Computed values

PET-OMAD-S (machine-learned potential) run on Cs2Rb2Br3I (space group Cmmm, orthorhombic) finished: transverse speed of sound in a polycrystal = 1.208 km/s, elastic Debye temperature = 112.6 K